DFT results

Calculations on orthorhombic La5RuAg2 (Pbam) with r²SCAN yield a formation energy of -0.27 eV/atom. Calculations on monoclinic V2RuPt (C2/m) with r²SCAN yield a mean Bader charge (V) of 1.10 e, a mean Bader charge (Ru) of -0.77 e and a mean Bader charge (Pt) of -1.43 e. Calculations on tetragonal Ni2Zn5 (P4/mbm) with r²SCAN yield an interband ε2 (3 eV) of 24 and an interband ε2 (5 eV) of 5.6. Calculations on tetragonal Ni2Cu (I4/mmm) with r²SCAN yield a shear modulus of 86.7 GPa, a Young's modulus of 227 GPa, a Poisson ratio of 0.31, a density of 9.26 g/cm³, a hydrostatic bulk modulus of 198 GPa and a universal anisotropy index of 0.94. With r²SCAN+rVV10, we obtain for orthorhombic C22H14Br2N2 (Pnc2) an energy above hull of 289 meV/atom, a cohesive energy of 5.31 eV/atom and a density of 1.76 g/cm³. Calculations on trigonal ScZr2Co3 (P-3m1) with r²SCAN yield a states at the Fermi level per eV per atom of its element (Sc 3d) of 0.28, a states at the Fermi level per eV per atom of its element (Zr 4d) of 0.51 and a states at the Fermi level per eV per atom of its element (Co 3d) of 0.17. Calculations on orthorhombic Y3GaTe2 (Immm) with r²SCAN+rVV10 yield a states at the Fermi level per eV per atom of its element (Y 4d) of 0.31, a states at the Fermi level per eV per atom of its element (Ga 4s) of 0.002, a states at the Fermi level per eV per atom of its element (Ga 4p) of 0.44, a states at the Fermi level per eV per atom of its element (Te 5s) of 0.002 and a states at the Fermi level per eV per atom of its element (Te 5p) of 0.041. With r²SCAN, we obtain for orthorhombic Y2Cu2Sn3 (Cmcm) an electrons per atom (filled shells, Y 4d) of 2.2, a band centre from the Fermi level (filled shells, Y 4d) of -2.55 eV, an electrons per atom (filled shells, Cu 3d) of 9.7, a band centre from the Fermi level (filled shells, Cu 3d) of -3.56 eV, an electrons per atom (filled shells, Sn 5s) of 1.4 and a band centre from the Fermi level (filled shells, Sn 5s) of -8.10 eV. Calculations on monoclinic Zn2CoTa2O8 (C2/c) with r²SCAN+U yield a net magnetic moment of 0.23 μB/atom. With r²SCAN, we obtain for tetragonal La5Ge2Bi (I4/mcm) a volume of 31.9 Å³/atom. Calculations on triclinic LaVSe4 (P-1) with r²SCAN+rVV10 yield a mean Bader charge (La) of 1.85 e, a mean Bader charge (V) of 1.42 e and a mean Bader charge (Se) of -0.82 e. Calculations on monoclinic Na3Ca2AuO6 (C2/m) with r²SCAN yield a hole mass (at 3° from c) of 2.0 m_e, a hole mass (at 3° from the normal to the bc plane) of 3.1 m_e and a hole mass (along b) of 16 m_e.